Calculated properties

We ran ωB97X-D3(BJ) on gaseous Ag(PH3)⁻ (singlet, in loosely held pieces, anion of: (phosphine)silver) and found that its Ag partial atomic charge (Hirshfeld) is -0.87 e.

When gaseous AgO (name: silver monoxide) is calculated with ωB97X-D3(BJ), the Ag partial atomic charge (Hirshfeld) is 0.40 e, the O partial atomic charge (Hirshfeld) is -0.40 e, the unpaired spin population on silver from Hirshfeld analysis is -0.01 and the unpaired spin population on oxygen from Hirshfeld analysis is 1.01.

When gaseous Ag(OH)⁺ (doublet, cation of: hydroxosilver) is calculated with ωB97X-D3(BJ), the Ag partial atomic charge (Hirshfeld) is 0.80 e, the Hirshfeld charge on the hydroxyl group is 0.20 e, the unpaired spin population on silver from Hirshfeld analysis is 0.02 and the Hirshfeld spin on the coordinated OH group is 0.98.

We ran ωB97X-D3(BJ) on gaseous Ag(CNMe)⁺ (singlet, cation of: (methyl isocyanide)silver) and found that its Ag partial atomic charge (Hirshfeld) is 0.69 e and its Hirshfeld charge on the methyl isocyanide ligand is 0.31 e.

When gaseous Ag(dmae) (name: (2-dimethylaminoethoxo)silver) is calculated with ωB97X-D3(BJ), the Ag partial atomic charge (Hirshfeld) is 0.37 e and the Hirshfeld charge on the 2-dimethylaminoethoxo ligand is -0.37 e.

We ran ωB97X-D3(BJ) on gaseous Ag(C2H4)⁻ (singlet, in loosely held pieces, anion of: (ethylene)silver) and found that its Ag partial atomic charge (Hirshfeld) is -0.87 e.